[r2SCAN] monoclinic Ca4Ni3C4N (C2/m, monoclinic): resistivity times mean free path along worst axis = 86.6 ×10⁻¹⁶ Ω m²
[r2SCAN] tetragonal TbCr2Si2 (I4/mmm, tetragonal): mean Bader basin volume (Tb) = 16.8 Å³, mean Bader basin volume (Cr) = 13.4 Å³, mean Bader basin volume (Si) = 20.7 Å³
[r2SCAN shifted to the HSE06 gap] LiGa(CO3)2 (R-3): refractive index at 589 nm (across c) = 1.80, refractive index at 589 nm (along c) = 1.58
[r2SCAN] La2Fe3Ni (R-3m): quadrupole coupling size (Ni) = 7.10 MHz, highest NQR line (Ni) = 3.55 MHz, field gradient Vzz (Fe) = -7.45 ×10²¹ V/m², field gradient's asymmetry (Fe) = 0.34
[r2SCAN+rVV10] NbTe2 (P63/mmc): electrons per atom (filled shells, Nb 4d) = 4.3, band centre from the Fermi level (filled shells, Nb 4d) = -2.51 eV, electrons per atom (filled shells, Te 5s) = 1.8, band centre from the Fermi level (filled shells, Te 5s) = -11.35 eV, electrons per atom (filled shells, Te 5p) = 4.2, band centre from the Fermi level (filled shells, Te 5p) = -3.01 eV
[r2SCAN] NaCu2SnF8 (Cmmm): sizes of spin moments (with spin-orbit coupling, Cu) = 0.42 μB, net spin moment (with spin-orbit coupling) = 0.99 μB per formula unit
[r2SCAN] trigonal CaSc3Cu8 (P3m1, trigonal): volume = 15.2 Å³ per atom
[r2SCAN+U] tetragonal YMg30CrO32 (P4/mmm, tetragonal): states at the Fermi level per eV per atom of its element (Y 4d) = 0.002, states at the Fermi level per eV per atom of its element (Cr 3d) = 1.71, states at the Fermi level per eV per atom of its element (O 2p) = 0.009